compound; case; method; remark; total energy relative to the wurtzite structure [meV per formula unit]
rock salt ZnO with Mg on 4.17% of the cation sites; stress-free, one quasi-random Zn46Mg2O48 cell; DFT-LDA; the same calculation in r2SCAN+rVV10 missed its lab check; 196.2
Sr-Sn co-doped h-BN-like GaN (8.33% Sr, 8.33% Sn of cation sites), constrained to be planar; relaxed lattice parameters and positions (zero stress), one Ga₄₀Sr₄Sn₄N₄₈ SQS, no configurational averaging; DFT (PBEsol); not checked against measurements; 396.1
rock-salt AlN co-doped with 16.7 at.% Zn and 16.7 at.% Ti (cation basis); relaxed lattice parameters and positions (zero stress), one Al₃₂Zn₈Ti₈N₄₈ SQS, no configurational averaging; HSE06 on r2SCAN+rVV10 geometries; the same calculation in r2SCAN+rVV10 missed its lab check; 254.9
Ca-doped Al₀.₆₇Sc₀.₃₃N in the planar-constrained layered hexagonal phase (6.25% cation substitution, compensating vacancies at 2.08% of N sites); relaxed lattice parameters and positions (zero stress), one Al₂₉Sc₁₆Ca₃N₄₇ SQS, no configurational averaging; DFT (PBEsol); not checked against measurements; 34.1
ZB ZnO containing 8.33% calcium (cation basis); relaxed lattice parameters and positions (zero stress), one Zn₄₄Ca₄O₄₈ SQS, no configurational averaging; DFT (PBEsol); not checked against measurements; 19.8
B3 (zinc blende) AlN substitutionally doped with 8.33 cation% Hf and 8.33 anion% C; relaxed lattice parameters and positions (zero stress), one Al₄₄Hf₄C₄N₄₄ SQS, no configurational averaging; DFT-LDA; not checked against measurements; 71.2
ZB Al₀.₆₇Sc₀.₃₃N containing 12.5% boron (cation basis); relaxed lattice parameters and positions (zero stress), one Al₂₆Sc₁₆B₆N₄₈ SQS, no configurational averaging; r2SCAN+rVV10; not checked against measurements; 146.6
yttrium-doped Ga₀.₇₅Sc₀.₂₅N, rocksalt phase, doping level 16.7% of cation sites; relaxed lattice parameters and positions (zero stress), one Ga₂₈Sc₁₂Y₈N₄₈ SQS, no configurational averaging; DFT-LDA; the same calculation in r2SCAN+rVV10 missed its lab check; 246.3
layered hexagonal (held flat) AlN with Nd on 8.33% of the cation sites; stress-free, one quasi-random Al44Nd4N48 cell; r2SCAN meta-GGA; not checked against measurements; 269.0
B3 (zinc blende) Al₀.₆₇Sc₀.₃₃N substitutionally doped with 8.33 cation% Mg and 8.33 anion% O; relaxed lattice parameters and positions (zero stress), one Al₂₈Sc₁₆Mg₄N₄₄O₄ SQS, no configurational averaging; DFT-LDA; not checked against measurements; 118.8
ZB Al₀.₆₇Sc₀.₃₃N containing 16.7% boron (cation basis); relaxed lattice parameters and positions (zero stress), one Al₂₄Sc₁₆B₈N₄₈ SQS, no configurational averaging; DFT (PBEsol); not checked against measurements; 121.7
Li-Nb co-doped h-BN-like GaN (12.5% Li, 12.5% Nb of cation sites), constrained to be planar; relaxed lattice parameters and positions (zero stress), one Ga₃₆Li₆Nb₆N₄₈ SQS, no configurational averaging; DFT-LDA; not checked against measurements; 188.5